At the LAK on r2SCAN geometries level, a Ga atom (with a share of the trapped electrons; neighbours O at 1.86, 1.88 and 1.90 Å; nearest metal Ga at 2.43 Å; 4.04 Å from the defect) at interstitial H (charge -1; as a hydroxyl; nearest metals Ga at 2.5 Å, Ga at 2.5 Å, Ga at 2.6 Å, Ga at 3.0 Å and Ga at 3.1 Å) in amorphous Ga-Zn oxide (Ga:Zn = 2:1) (remark: such values missed their lab check; a learned potential made the glass; metals trap two of the electrons; includes a lasting rearrangement of the glass) shows a quadrupole coupling C_Q of ⁷¹Ga of 16.2 MHz and a field-gradient asymmetry η of 0.44.
At the r2SCAN meta-GGA level, a Ga atom (bonded to 4 O; 2.43 Å from the defect) at interstitial H (charge -1; as H on metal; nearest metals Ga at 1.7 Å, Zn at 1.8 Å, Zn at 2.3 Å, Ga at 2.4 Å and Ga at 3.5 Å) in a-InGaZnO (In:Ga:Zn = 1:1:2) (remark: such values missed their lab check; a learned potential made the glass; usually not the lowest form at this charge) shows a quadrupole coupling C_Q of ⁷¹Ga of 16.6 MHz and a field-gradient asymmetry η of 0.19.
At the HSE06 on r2SCAN geometries level, a Ga atom (with a share of the trapped electrons; neighbours O at 1.88, 1.97 and 1.99 Å; nearest metal Ga at 2.63 Å; 1.53 Å from the defect) at an O vacancy (charge 0; the missing O was bonded to 3 Ga; nearest metals Ga at 1.5 Å, Ga at 1.7 Å, Ga at 1.9 Å, Ga at 3.6 Å and Ga at 3.6 Å) in indium gallium oxide (amorphous, 1 In per 5 Ga) (remark: such values missed their lab check; a learned potential made the glass) shows a quadrupole coupling C_Q of ⁷¹Ga of -26.3 MHz and a field-gradient asymmetry η of 0.37.
At the LAK on r2SCAN geometries level, a Ga atom (bonded to 4 O and 1 H; to 5 O without the defect; 1.79 Å from the defect) at an O vacancy holding two H (charge 0; as two H on metals; the missing O was bonded to 3 Ga and 1 Zn; nearest metals Ga at 1.7 Å, Ga at 2.0 Å, Ga at 2.4 Å, Zn at 2.7 Å and Ga at 3.5 Å) in a-InGaZnO (In:Ga:Zn = 1:4:1) (remark: such values missed their lab check; a learned potential made the glass) shows a quadrupole coupling C_Q of ⁷¹Ga of 12.8 MHz.
According to HSE06 on r2SCAN geometries, a Ga atom (bonded to 4 O; 2.61 Å from the defect) at interstitial H (charge -1; as H on metal; nearest metals Ga at 1.8 Å, In at 2.1 Å, Ga at 2.5 Å, Zn at 2.6 Å and Ga at 2.6 Å) in a-InGaZnO (In:Ga:Zn = 1:3:2) (remark: such values missed their lab check; a learned potential made the glass; usually not the lowest form at this charge; the sign means little, as η is near 1) has a quadrupole coupling C_Q of ⁷¹Ga of 13.1 MHz.
According to r2SCAN meta-GGA, a Ga atom (with a share of the trapped electrons; neighbours O at 1.85, 1.95 and 2.01 Å; nearest metal In at 2.55 Å; 2.34 Å from the defect) at an O vacancy holding one H (charge -1; as H on metal; the missing O was bonded to 2 In, 1 Ga and 1 Zn; nearest metals In at 1.7 Å, Zn at 2.2 Å, Ga at 2.3 Å, In at 3.1 Å and Ga at 3.4 Å) in a-InGaZnO (In:Ga:Zn = 2:3:1) (remark: such values missed their lab check; a learned potential made the glass; it may ionize in a larger cell; metals trap two of the electrons, and in HSE06 such forms are almost never as stable as charge +1) has a quadrupole coupling C_Q of ⁷¹Ga of -26.4 MHz and a field-gradient asymmetry η of 0.42.
According to HSE06 on r2SCAN geometries, a Ga atom (bonded to 5 O; 3.70 Å from the defect) at an O vacancy holding two H (charge +2; as one H on metal and a hydroxyl; the missing O was bonded to 1 In and 2 Ga; nearest metals Ga at 1.9 Å, In at 2.2 Å, Ga at 2.5 Å, Ga at 2.8 Å and Ga at 3.6 Å) in indium gallium oxide (amorphous, 1 In per 2 Ga) (remark: such values missed their lab check; a learned potential made the glass) has a quadrupole coupling C_Q of ⁷¹Ga of -26.5 MHz.
At the LAK on r2SCAN geometries level, a Ga atom (bonded to 4 O; 2.82 Å from the defect) at interstitial H (charge +1; as a hydroxyl; nearest metals Ga at 2.3 Å, Zn at 2.3 Å, Zn at 2.7 Å, Ga at 2.8 Å and In at 3.0 Å) in amorphous InGaZnO4 of low density (5.53 g/cm³) (remark: such values missed their lab check; a learned potential made the glass) shows a quadrupole coupling C_Q of ⁷¹Ga of 15.4 MHz.
At the r2SCAN meta-GGA level, a Ga atom (bonded to 5 O; 3.15 Å from the defect) at interstitial H (charge -1; as H on metal; nearest metals Ga at 1.6 Å, Ga at 1.7 Å, Ga at 2.8 Å, Ga at 3.0 Å and Ga at 3.1 Å) in gallium zinc oxide (amorphous, 5 Ga per 1 Zn) (remark: such values missed their lab check; a learned potential made the glass; usually not the lowest form at this charge; the sign means little, as η is near 1) shows a quadrupole coupling C_Q of ⁷¹Ga of 16.0 MHz and a field-gradient asymmetry η of 0.98.
According to HSE06 on r2SCAN geometries, a Ga atom (bonded to 5 O; to 4 O without the defect; 2.43 Å from the defect) at interstitial H (charge +1; as a hydroxyl; nearest metals Ga at 2.4 Å, Ga at 2.4 Å, Zn at 2.6 Å, Zn at 2.7 Å and In at 2.8 Å) in amorphous In-Ga-Zn oxide (In:Ga:Zn = 1:2:1) (remark: such values missed their lab check; a learned potential made the glass) has a quadrupole coupling C_Q of ⁷¹Ga of 20.6 MHz.
At the r2SCAN meta-GGA level, a Ga atom (bonded to 4 O; 3.73 Å from the defect) at an O vacancy (charge 0; the missing O was bonded to 2 In and 2 Zn; nearest metals In at 1.6 Å, Zn at 1.8 Å, In at 2.3 Å, Zn at 2.5 Å and Zn at 3.4 Å) in a-InGaZnO (In:Ga:Zn = 2:1:3) (remark: such values missed their lab check; a learned potential made the glass) shows a quadrupole coupling C_Q of ⁷¹Ga of -8.8 MHz and a field-gradient asymmetry η of 0.53.
According to HSE06 on r2SCAN geometries, a Ga atom (bonded to 4 O; 3.72 Å from the defect) at an O vacancy holding two H (charge 0; as two H on metals; the missing O was bonded to 1 Ga and 3 Zn; nearest metals Zn at 1.6 Å, Ga at 2.0 Å, Zn at 2.2 Å, Zn at 2.3 Å and Ga at 3.3 Å) in gallium zinc oxide (amorphous, 1 Ga per 5 Zn) (remark: such values missed their lab check; a learned potential made the glass) has a quadrupole coupling C_Q of ⁷¹Ga of -18.3 MHz.
According to r2SCAN with semicore states, a Ga atom (bonded to 4 O at 1.84 to 1.93 Å) in a-InGaZnO (In:Ga:Zn = 3:2:1) (defect-free, quenched sample 8) (remark: such values missed their lab check; a learned potential made the glass) has a quadrupole coupling C_Q of ⁷¹Ga of 9.3 MHz.
At the r2SCAN meta-GGA level, a Ga atom (bonded to 4 O; 3.90 Å from the defect) at an O vacancy (charge +2; the missing O was bonded to 4 In; nearest metals In at 2.0 Å, In at 2.6 Å, In at 2.6 Å, In at 2.7 Å and In at 3.6 Å) in a-InGaZnO (In:Ga:Zn = 4:1:1) (remark: such values missed their lab check; a learned potential made the glass; includes a lasting rearrangement of the glass) shows a quadrupole coupling C_Q of ⁷¹Ga of 7.5 MHz and a field-gradient asymmetry η of 0.71.
According to r2SCAN with semicore states, a Ga atom (bonded to 4 O at 1.84 to 1.88 Å) in gallium zinc oxide (amorphous, 1 Ga per 2 Zn) (defect-free, quenched sample 4) (remark: such values missed their lab check; a learned potential made the glass) has a quadrupole coupling C_Q of ⁷¹Ga of -19.1 MHz.
At the HSE06 on r2SCAN geometries level, a Ga atom (bonded to 4 O; 3.42 Å from the defect) at an O vacancy holding one H (charge -1; as H on metal; the missing O was bonded to 2 Ga and 2 Zn; nearest metals Zn at 1.8 Å, Zn at 2.2 Å, Ga at 2.7 Å, Ga at 3.1 Å and Ga at 3.4 Å) in a-InGaZnO (In:Ga:Zn = 1:3:6) (remark: such values missed their lab check; a learned potential made the glass; it may ionize in a larger cell; metals trap two of the electrons, and in HSE06 such forms are almost never as stable as charge +1) shows a quadrupole coupling C_Q of ⁷¹Ga of -14.8 MHz.
According to LAK on r2SCAN geometries, a Ga atom (bonded to 5 O; 3.93 Å from the defect) at an O vacancy holding two H (charge 0; as two H on metals; the missing O was bonded to 2 In and 1 Ga; nearest metals Ga at 1.7 Å, In at 2.2 Å, In at 2.2 Å, In at 3.6 Å and Ga at 3.7 Å) in indium gallium oxide (amorphous, 1 In per 1 Ga) (remark: such values missed their lab check; a learned potential made the glass) has a quadrupole coupling C_Q of ⁷¹Ga of 20.5 MHz.
At the LAK on r2SCAN geometries level, a Ga atom (bonded to 4 O; to 6 O without the defect; 2.54 Å from the defect) at an O vacancy (charge 0; the missing O was bonded to 3 In and 1 Ga; nearest metals In at 1.5 Å, In at 2.4 Å, Ga at 2.5 Å, In at 2.6 Å and In at 2.8 Å) in indium gallium oxide (amorphous, 3 In per 1 Ga) (remark: such values missed their lab check; a learned potential made the glass; it may ionize in a larger cell; includes a lasting rearrangement of the glass) shows a quadrupole coupling C_Q of ⁷¹Ga of 27.2 MHz.
According to LAK on r2SCAN geometries, a Ga atom (bonded to 4 O; to 5 O without the defect; 2.21 Å from the defect) at an O vacancy holding one H (charge +1; as H on metal; the missing O was bonded to 3 Ga; nearest metals Ga at 1.9 Å, Ga at 2.2 Å, Ga at 2.2 Å, Ga at 3.2 Å and Ga at 3.4 Å) in amorphous Ga2O3 (remark: such values missed their lab check; a learned potential made the glass) has a quadrupole coupling C_Q of ⁷¹Ga of -30.9 MHz.
At the HSE06 on r2SCAN geometries level, a Ga atom (bonded to 4 O; 3.89 Å from the defect) at interstitial H (charge +1; as a hydroxyl; nearest metals Ga at 2.4 Å, Zn at 2.5 Å, Ga at 2.6 Å, Zn at 3.1 Å and Zn at 3.1 Å) in gallium zinc oxide (amorphous, 1 Ga per 1 Zn) (remark: such values missed their lab check; a learned potential made the glass; includes a lasting rearrangement of the glass) shows a quadrupole coupling C_Q of ⁷¹Ga of -10.4 MHz.
At the LAK on r2SCAN geometries level, a Ga atom (bonded to 4 O; 3.63 Å from the defect) at interstitial H (charge -1; as H on metal; nearest metals Zn at 1.7 Å, In at 1.9 Å, Zn at 2.5 Å, Ga at 2.9 Å and In at 3.2 Å) in amorphous In-Ga-Zn oxide (In:Ga:Zn = 5:1:3) (remark: such values missed their lab check; a learned potential made the glass; usually not the lowest form at this charge) shows a quadrupole coupling C_Q of ⁷¹Ga of 13.9 MHz.
At the r2SCAN meta-GGA level, a Ga atom (bonded to 5 O; 3.66 Å from the defect) at an O vacancy (charge +2; the missing O was bonded to 2 In and 1 Zn; nearest metals In at 2.3 Å, Zn at 2.6 Å, Zn at 2.8 Å, In at 2.9 Å and Zn at 3.2 Å) in a-InGaZnO (In:Ga:Zn = 2:1:2) (remark: such values missed their lab check; a learned potential made the glass) shows a quadrupole coupling C_Q of ⁷¹Ga of -22.3 MHz and a field-gradient asymmetry η of 0.78.
According to r2SCAN meta-GGA, a Ga atom (bonded to 5 O; 2.72 Å from the defect) at interstitial H (charge +1; as a hydroxyl; nearest metals In at 2.4 Å, In at 2.4 Å, In at 2.7 Å, Ga at 2.7 Å and Ga at 2.9 Å) in indium gallium oxide (amorphous, 2 In per 1 Ga) (remark: such values missed their lab check; a learned potential made the glass) has a quadrupole coupling C_Q of ⁷¹Ga of 8.3 MHz and a field-gradient asymmetry η of 0.77.